Simulation summary

crystal & symmetry & case & method & remark & result \\
\hline
MgNi2Sb & Fm-3m & Pd substituting for Ni, 1 in 16 & r²SCAN & - & substitution energy E_sub -0.57 eV \\
Ga5N2PAs2(11-20) surface & R3m & t_film = 7.3 Å & HSEsol & - & calculated Eg^dir 1.634 eV \\
Mn3Se4Te2 & P3m1 & S substituting for Se (site 3 of 4), 1 in 16 & LDA & - & D(E) averaged from about 0.4 eV below to about 0.4 eV above EF 0.491 states/eV per atom; spin polarization P close to the Fermi level 26.97 %; cell spin magnetic moment 36.66 Bohr magnetons; maximum spin magnetic moment on a single atom 3.611 Bohr magnetons \\
Nb2Rh3Zn & P4/mmm & (110) surface, 6.1 Å film & LDA & - & E_vac − EF 4.57 eV \\
Ag4SnSe5 & - & (001) film, about 8 Å thick & LDA & - & D(E) averaged from about 0.2 eV below to about 0.2 eV above EF 0.550 states/eV per atom \\
Pb3SnS4 & Pm & Sb substituting for Sn, 1 in 4 & vdW-DF2 & doubtful: it includes the strain energy of another functional's geometry & substitution energy E_sub 1.41 eV \\
beta-Al2TiO5 & Cmcm & Ni substituting for Al, 1 in 12 & r²SCAN & - & substitution energy E_sub 6.46 eV \\
C2N2H5Cl & Cmc2_1 & two-dimensional structure, 2 monolayers & rVV10 & - & cleavage energy Ecl 0.35 J m-2 \\
Y4SiPTeSe & P2/m & - & r²SCAN & - & calculated density 5.064 g/cm³; average nearest-neighbor distance 2.876 Å; a-axis lattice constant 7.161 Å; unit-cell parameter b 4.129 Å; unit-cell edge length c 7.290 Å; cell angle beta (conventional cell) 109.1 deg \\
RuIrCu3Al5 & Cm & - & HSE06 & - & calculated band-gap energy 0.00 eV \\
Nb3Ni5Sb5 & C2 & Nb_i[0], relative to the pure elements, supercell of 26 atoms & N12 & doubtful: it includes the strain energy of another functional's geometry & E_form 0.23 eV \\
ordered Cs0.2Rb0.8F(010) surface & C2/m & t_film = 4.0 Å & HSE06 & - & E_surf 0.25 J m-2 \\